Calculated properties

When an O atom (bonded to 2 Ga and 1 Zn; 2.74 Å from the defect) at an O vacancy holding two H (charge +2; as one H on metal and a hydroxyl; the missing O was bonded to 2 Ga and 1 Zn; nearest metals Ga at 1.8 Å, Zn at 1.9 Å, Ga at 2.4 Å, In at 2.8 Å and Zn at 3.6 Å) in amorphous InGaZnO4 (cooled at 270 K/ps) is calculated with LAK on r2SCAN geometries (remark: such values missed their lab check; a learned potential made the glass; includes a lasting rearrangement of the glass), the ¹⁷O quadrupole coupling constant (C_Q) is -4.94 MHz.